Hf3OS5 [P21/m] / r2SCAN+rVV10 / B0 52 GPa
Rb2CdGeTe4 [I-42m], (211) surface / r2SCAN+rVV10 / surface energy γ 0.36 J/m^2
BaPd2O3 [Cmmm], (001) surface / r²SCAN / work function φ 2.25 eV
ScMgZn2 [Fm-3m], (211) surface / r²SCAN / surface energy γ 1.40 J/m^2